compound; system; method; remark; intensity-weighted harmonic frequency ΣI_iω_i/ΣI_i [cm^-1]
amorphous SiO2 with 4.1 OH per nm²; band of the antisymmetric deformation of CH3 bonded to O (6 modes per cell) at the reacting site before the step O-H* + O-Hf(OMe)3* → (O)2Hf(OMe)2* + MeOH (earlier: Hf(OMe)4 monomer binds at O-H and loses OMe as MeOH), 1.5 nm² cell; rev-vdW-DF2; "such values missed their lab check in r2SCAN+rVV10; one small patch, and a learned potential made the glass"; 1440